DFT results

| formula | case | theory | remark | result |
|---|---|---|---|---|
| amorphous InGaZnO_x (In/Ga/Zn molar ratio 1/4/1) | Ga atom (bonded to 4 O; 3.88 Å from the defect) at interstitial H (charge +1; as a hydroxyl; nearest metals In at 2.5 Å, In at 2.7 Å, Ga at 3.0 Å, In at 3.2 Å and In at 3.3 Å) | r2SCAN meta-GGA | such values missed their lab check; a learned potential made the glass | C_Q (e²qQ/h) of ⁷¹Ga -18.0 MHz; asymmetry ηQ of the quadrupole coupling tensor 0.68 |
| amorphous InGaZnO4 | Ga atom (bonded to 5 O at 1.83 to 2.08 Å), defect-free, quenched sample 4 | LAK on r2SCAN geometries | such values missed their lab check; a learned potential made the glass | C_Q (e²qQ/h) of ⁷¹Ga 15.5 MHz |
| amorphous InGaZnO_x (In/Ga/Zn molar ratio 3/2/1) | Ga atom (bonded to 4 O; 3.75 Å from the defect) at an O vacancy (charge +2; the missing O was bonded to 2 In, 1 Ga and 1 Zn; nearest metals Zn at 2.5 Å, In at 2.8 Å, Ga at 2.8 Å, In at 3.3 Å and In at 3.5 Å) | r2SCAN meta-GGA | such values missed their lab check; a learned potential made the glass; includes a lasting rearrangement of the glass | C_Q (e²qQ/h) of ⁷¹Ga -15.1 MHz; asymmetry ηQ of the quadrupole coupling tensor 0.67 |
| amorphous In-Ga oxide (In:Ga = 3:1) | Ga atom (bonded to 4 O; 3.40 Å from the defect) at an O vacancy holding one H (charge -1; as H on metal; the missing O was bonded to 3 In and 1 Ga; nearest metals Ga at 1.6 Å, In at 2.3 Å, In at 2.6 Å, In at 3.0 Å and In at 3.6 Å) | r2SCAN meta-GGA | such values missed their lab check; a learned potential made the glass; it may ionize in a larger cell; metals trap two of the electrons, and in HSE06 such forms are almost never as stable as charge +1 | C_Q (e²qQ/h) of ⁷¹Ga 10.9 MHz; asymmetry ηQ of the quadrupole coupling tensor 0.13 |
| amorphous GaZnO_x (Ga/Zn = 1/2) | Ga atom (bonded to 4 O; 3.78 Å from the defect) at an O vacancy holding two H (charge +2; as one H on metal and a hydroxyl; the missing O was bonded to 2 Ga and 1 Zn; nearest metals Ga at 1.8 Å, Ga at 1.9 Å, Zn at 2.3 Å, Zn at 2.7 Å and Zn at 3.6 Å) | r2SCAN meta-GGA | such values missed their lab check; a learned potential made the glass; the sign means little, as η is near 1 | C_Q (e²qQ/h) of ⁷¹Ga 13.7 MHz; asymmetry ηQ of the quadrupole coupling tensor 0.97 |
| amorphous InGaO_x (In/Ga = 2/1) | Ga atom (bonded to 5 O at 1.88 to 2.02 Å), defect-free, melt-quenched sample 2 | LAK on r2SCAN geometries | such values missed their lab check; a learned potential made the glass; the sign means little, as η is near 1 | C_Q (e²qQ/h) of ⁷¹Ga 6.8 MHz |
| amorphous In-Ga-Zn oxide (In:Ga:Zn = 2:2:1) | Ga atom (bonded to 4 O; 3.90 Å from the defect) at interstitial H (charge -1; as a hydroxyl; nearest metals In at 2.6 Å, In at 2.8 Å, In at 2.9 Å, Ga at 3.0 Å and In at 3.1 Å) | HSE06 on r2SCAN geometries | such values missed their lab check; a learned potential made the glass; the structure isn't a minimum in HSE06; metals trap two of the electrons, and in HSE06 such forms are almost never as stable as charge +1; includes a lasting rearrangement of the glass | C_Q (e²qQ/h) of ⁷¹Ga 16.2 MHz |
| amorphous In-Ga oxide (In:Ga = 1:1) | Ga atom (bonded to 5 O; to 4 O without the defect; 2.49 Å from the defect) at interstitial H (charge -1; as a hydroxyl; nearest metals Ga at 2.5 Å, Ga at 2.5 Å, Ga at 2.5 Å, In at 2.5 Å and Ga at 3.1 Å) | HSE06 on r2SCAN geometries | such values missed their lab check; a learned potential made the glass; metals trap two of the electrons, and in HSE06 such forms are almost never as stable as charge +1; includes a lasting rearrangement of the glass | C_Q (e²qQ/h) of ⁷¹Ga 11.9 MHz |
| amorphous GaZnO_x (Ga/Zn = 1/1) | Ga atom (bonded to 4 O; 3.85 Å from the defect) at interstitial H (charge -1; as H on metal; nearest metals Ga at 1.6 Å, Ga at 2.2 Å, Ga at 3.0 Å, Zn at 3.1 Å and Zn at 3.3 Å) | r2SCAN meta-GGA | such values missed their lab check; a learned potential made the glass; usually not the lowest form at this charge | C_Q (e²qQ/h) of ⁷¹Ga -7.3 MHz; asymmetry ηQ of the quadrupole coupling tensor 0.30 |
| amorphous-phase Ga2O3 | Ga atom (bonded to 4 O at 1.83 to 1.87 Å) (the highest in coupling of 3 such), defect-free, melt-quenched sample 4 | r2SCAN meta-GGA | such values missed their lab check; a learned potential made the glass | C_Q (e²qQ/h) of ⁷¹Ga 31.2 MHz; asymmetry ηQ of the quadrupole coupling tensor 0.33 |
| amorphous Ga-Zn oxide (Ga:Zn = 5:1) | Ga atom (bonded to 5 O; 2.75 Å from the defect) at an O vacancy holding one H (charge -1; as H on metal; the missing O was bonded to 3 Ga; nearest metals Ga at 1.5 Å, Ga at 1.7 Å, Ga at 2.1 Å, Ga at 3.2 Å and Ga at 3.4 Å) | r2SCAN meta-GGA | such values missed their lab check; a learned potential made the glass; metals trap two of the electrons, and in HSE06 such forms are almost never as stable as charge +1 | C_Q (e²qQ/h) of ⁷¹Ga 19.0 MHz; asymmetry ηQ of the quadrupole coupling tensor 0.27 |
| amorphous InGaZnO_x (In/Ga/Zn molar ratio 2/1/1) | Ga atom (bonded to 5 O; 3.88 Å from the defect) at an O vacancy holding one H (charge -1; as H on metal; the missing O was bonded to 1 In, 1 Ga and 2 Zn; nearest metals In at 1.8 Å, Zn at 2.0 Å, Zn at 2.3 Å, Ga at 2.7 Å and Ga at 3.5 Å) | HSE06 on r2SCAN geometries | such values missed their lab check; a learned potential made the glass; it may ionize in a larger cell; metals trap two of the electrons, and in HSE06 such forms are almost never as stable as charge +1 | C_Q (e²qQ/h) of ⁷¹Ga -13.9 MHz |